Within TASK on r2SCAN geometries, Be-doped GaAs (F-43m, 8.1×10²⁰ cm⁻³, 3.7% of Ga sites substituted) (neutral dopants in a periodic supercell, undoped r2SCAN lattice parameters, without SOC) (remark: not checked against measurements) is found to have a Fermi level below the valence band edge (undoped host with as many holes in jellium) of 0.263 eV.